First-principles data

compound & space group & method & computed VBM–CBM gap [eV] \\
\hline
BiYRbH & R3m, rhombohedral & HSE12s & 2.26 \\